{"compound": "double perovskite Ca₂InTaO₆", "method": "r2SCAN", "density [g/cm³]": 6.28, "energy above competing phases [meV/atom]": -12, "cohesive energy [eV/atom]": 6.12}